Simulation summary

gallium monophosphide (GaP), Re_Ga, net spin moment: 1 μB for charge +1, 0 μB for charge 0 by DD-r²SCAN => (+/0) thermodynamic transition level above the valence band edge 0.42 eV, (+/0) thermodynamic transition level below the conduction band edge 1.93 eV
zinc-blende ZnS, (V_S–Al_Zn) defect complex, charge-state-specific ground-state geometry by DFT (r2SCAN) (remark: the pair may not be bound; not checked against measurements) => (+/-) thermodynamic transition level above the valence band edge 1.99 eV, dε(+1/-1)/dP, referenced to the VBM -38 meV/GPa, linear pressure coefficient of E_CBM − ε(+1/-1) 96 meV/GPa